Simulation summary

- Pt (Fm-3m), coherent twin boundary on (111), under 3% tensile strain along the plane's normal, counting the work against that constant stress: RPBE on r2SCAN geometries (remark: not checked against measurements) fault energy per unit area 95.6 mJ/m²
- trinickel silicide (Pm-3m), coherent twin boundary with (111) as the twin plane: LDA on r2SCAN geometries (remark: not checked against measurements) fault energy per unit area 247 mJ/m²
- cadmium telluride (F-43m), coherent twin boundary with (111) as the twin plane, rotation twin, p = 2×10²⁰ cm⁻³: r2SCAN (remark: not checked against measurements) fault energy per unit area 4.7 mJ/m²
- indium arsenide (F-43m), shifted (110) antiphase boundary, after shear displacement parallel to the boundary plane, starting from the ideal structure: LDA on r2SCAN geometries (remark: not checked against measurements) fault energy per unit area 520 mJ/m²
- I2 stacking fault on (0001) in a random wurtzite Zn0.917Mg0.083O alloy, in the absence of segregation: HSE06 on r2SCAN geometries (remark: the same calculation in r2SCAN missed its lab check) SFE 90.0 mJ/m²
- silicon carbide (P6_3mc), (1,2) stacking fault on (0001), 4H, Zhdanov sequence along the outward normal of the Si face: PBEsol on r2SCAN geometries (remark: not checked against measurements) fault energy per unit area 14.5 mJ/m²
- indium antimonide (F-43m), antiphase boundary with (110) as its boundary plane, after in-plane rigid-body translation from the ideal structure, 3% compressive strain normal to the plane, including work against the constant stress: HSE06 on r2SCAN geometries (remark: not checked against measurements; the cell has little or no gap) fault energy per unit area 236 mJ/m²
- gallium phosphide (P6_3mc), I3 stacking fault, also called T2, on the (0001) plane: LDA on r2SCAN geometries (remark: not checked against measurements) fault energy per unit area -53.7 mJ/m²
- zirconium nitride (Fm-3m), cation-centered coherent twin boundary (CTB) on (111): RPBE on r2SCAN geometries (remark: not checked against measurements) fault energy per unit area 94.4 mJ/m²
- boron nitride (F-43m), coherent twin boundary with (111) as the twin plane, twin related by rotation about the plane normal, not by reflection: LDA on r2SCAN geometries (remark: not checked against measurements) fault energy per unit area 83.6 mJ/m²
- ZnSe (F-43m), extrinsic stacking fault on (111): HSE06 on r2SCAN geometries (remark: not checked against measurements) fault energy per unit area 12.8 mJ/m²
- gold (Fm-3m), intrinsic stacking fault (ISF) on (111), compressed by 3% perpendicular to the plane, with the work term for that constant stress included: RPBE on r2SCAN geometries (remark: not checked against measurements) fault energy per unit area 56.3 mJ/m²